DFT results

formula & system & functional & remark & result \\
\hline
amorphous SiO2 with 4.1 OH per nm² & reaction O-H* + Ru(EtCp)(NC4H4) → O-Ru(EtCp)* + pyrrole (Ru(EtCp)(NC4H4) = (ethylcyclopentadienyl)(pyrrolyl)ruthenium) at a full inhibitor layer of (dimethylamino)trimethylsilane (bound by SiMe3(NMe2) + H* → SiC3H9* + C2H7N; 2.8 per nm²), less one molecule per cell,, 1.45 nm² cell, gas at 10 Pa & transition-state theory on rev-vdW-DF2//r2SCAN+rVV10 & not checked against measurements; from a constrained structure, not a true saddle; one patch of a glass that a learned potential made; the slab has a lower form; the top may be a constrained point on the way into the layer; with estimated vibrations & Arrhenius activation energy of the reaction from the adsorbed state at 250 °C 1.09 eV; log10 of the forward rate constant from the adsorbed state (s⁻¹) at 250 °C 1.3; log10 of the back-reaction rate constant in s⁻¹ at 250 °C 7.4; log10 of the reactive sticking probability at 250 °C -11.7 \\
bare tungsten(110) & reaction SiH3(NiPr2) → SiH3* + NiPr2* (SiH3(NiPr2) = (diisopropylamino)silane) at a full inhibitor layer of butanethiol (bound by BuSH → C4H9S* + ½ H2; 6.1 per nm²), less one molecule per cell,, 1.48 nm² cell, gas at 10 Pa & transition-state theory on optB88-vdW//r2SCAN+rVV10 & not checked against measurements; from a constrained structure, not a true saddle; the reference layer relaxed to a lower form; with estimated vibrations & log10 of the forward rate constant from the adsorbed state (s⁻¹) at 250 °C -30.9 \\